HSE06 + one-dimensional multiphonon theory gives In on Ga's site next to a vacancy of Ga in wurtzite GaN in P63mc (net spin 3 μB at charge 0 and 2 μB at charge -1) (remark: the spin is unsure; the carrier changes its orbital on the way; from an extrapolated curve; other routes probably dominate; such values missed their lab check badly, and real capture can be far faster) a direct non-radiative multiphonon capture cross-section for holes at 300 K, defect initially in charge state -1 of 4.5e-18 cm², a direct non-radiative multiphonon capture cross-section for holes at 150 K, defect initially in charge state -1 of 3.4e-18 cm², a direct non-radiative multiphonon capture cross-section for holes at 450 K, defect initially in charge state -1 of 9.1e-18 cm², a C_p (300 K, direct multiphonon capture, defect charge q = -1 before capture) of 4.6e-11 cm³/s and an activation energy of the hole capture cross section near 300 K for charge state -1 of 0.03 eV.

r2SCAN+rVV10 on r2SCAN geometries gives decohesion at a (100) layer of interstitial carbon atoms in titanium nitride (TiN) in #225 (1 C per 4 primitive 2D cells (2.79 nm⁻²), neutral cell, cleavage plane between layers 2.12 Å apart, both faces expose Ti and N) (remark: not checked against measurements) a rigid ΔW_sep per C atom (doped minus pure crystal) of -1.87 eV, a maximum traction under rigid separation (estimated at the r2SCAN peak-traction opening) of 26.9 GPa and a relative change in cohesive strength vs. the pure crystal (estimated at the r2SCAN peak-stress separation) of -20.9 %.

r2SCAN meta-GGA predicts that interstitial F next to interstitial F in diamond-cubic Ge in Fd-3m (at the measured lattice, charge 0, C2h symmetry, local vibrational mode: the 3rd highest of 4, shared by the defect's F and F) (remark: the cell may be too small) has an angle of the mode eigenvector to a ⟨111⟩ axis at one of the defect's two fluorine atoms of 2 deg.

r2SCAN+rVV10//rev-vdW-DF2 gives the reaction Ir(Cp)* → Ir* + (Cp)* on Ir(100) (remark: the same calculation in rev-vdW-DF2 missed its lab check; DFT didn't follow the whole path) an E_TS − E_IS, with the adsorbed reactant as initial state of 1.49 eV.

HSE06 on r2SCAN geometries predicts that a Ga atom (bonded to 5 O and 1 H; to 5 O without the defect; 1.89 Å from the defect) at interstitial H (charge -1; as H on metal; nearest metals In at 1.8 Å, Ga at 1.9 Å, Zn at 2.5 Å, Zn at 3.2 Å and In at 3.3 Å) in amorphous In-Ga-Zn oxide (In:Ga:Zn = 2:1:3) (remark: such values missed their lab check; a learned potential made the glass; usually not the lowest form at this charge; includes a lasting rearrangement of the glass) has a NQCC C_Q for Ga-71 of -20.9 MHz.

r2SCAN meta-GGA gives an O atom (bonded to 3 In and 1 Ga; 3.67 Å from the defect) at an O vacancy (charge 0; the missing O was bonded to 1 In and 2 Ga; nearest metals In at 1.8 Å, Ga at 1.8 Å, Ga at 2.7 Å, Ga at 3.0 Å and In at 3.6 Å) in amorphous oxide of In and Ga in the atomic ratio 2:1 (remark: such values missed their lab check; a learned potential made the glass; the structure isn't a minimum in HSE06; it may ionize in a larger cell) a C_Q(¹⁷O) of -2.50 MHz and a η_Q of 0.61.

rev-vdW-DF2 predicts that the band of the symmetric C-H stretch of CH3 bonded to three Ru (one mode per cell) at the reacting site before the step Me* → CH2* + H* (earlier: Me is adsorbed alone) on clean (0001) surface of ruthenium (1.0 nm² supercell) has a mean internuclear distance r of the bonds taking part in the stretch of 1.126 Å.

r2SCAN+rVV10 predicts that a shorted capacitor of wurtzite Al0.67Sc0.33N (0001) between Ru(0001) electrodes (8 cation planes thick, ordered alloy with zigzag chains of the rarer cation, hcp Ru strained to fit the film, abrupt single-domain model, with 1/3 N removed for each outermost cation at its top interface, polarized away from the top interface) (remark: not checked against measurements) has an out-of-plane polarisation at the film centre normalised to the bulk value of 103 %.

HISS predicts that N_O near the a-HfO2/a-InGa3Zn2O8 interface (depth in a-InGa3Zn2O8 = 2.3 Å, relative to interface 1) (remark: one site in one model; a metastable level in HSE06; the glass itself may hold the carrier; includes a wider rearrangement of the stack; the same calculation in HSE06 missed its lab check) has a thermodynamic charge-state transition energy (+3/+2) measured from the valence band top of amorphous InGa3Zn2O8 of 2.91 eV.

r2SCAN+rVV10 predicts that a top Sn atom (originally bonded to 6 F) carrying 1 Br (the surface has 1 F fewer) on SnF4(001) (1.65 nm² cell) has an atoms-in-molecules (AIM) Bader charge of Sn of 2.61 e, an outward displacement of the Sn atom of 0.10 Å, a shortest bond length between the Sn atom and the surface of 2.05 Å and a number of surface atoms still bonded to the Sn atom of 4.

r2SCAN meta-GGA predicts that an additional hafnium atom in the amorphous Ta50Si20N30 matrix (starting positions at the largest voids, after relaxation, mean over sites) (remark: not checked against measurements; a learned potential made the glass; an estimate, as the glass settled further at some sites) has a solution energy relative to bulk Hf of -0.49 eV.

DFT (PBEsol) predicts that monolayer ZrOF2 in the NbOI2 structure (relaxed from a polar initial structure) (remark: the same calculation in r2SCAN+rVV10 missed its lab check; it has no polar well) has a polar displacement of the metals along the metal-oxygen chain axis of 0.000 Å.